{"formula": "interstitial N at the coincidence interface of B20 CoSi(001) with two sheets of graphene", "case": "one solute atom per 0.77 nm², matched at 4:15 surface cells, rotated by 15°, graphene strained by 0.8% and -3%", "xc": "rev-vdW-DF2", "remark": "not checked against measurements; an idealized interface, with no sites tried inside the graphene; the interface was relaxed in a higher electronic state", "ΔE_seg for the preferred segregation site, vs an interstitial site in bulk CoSi (<0 = bound) [eV]": -2.52}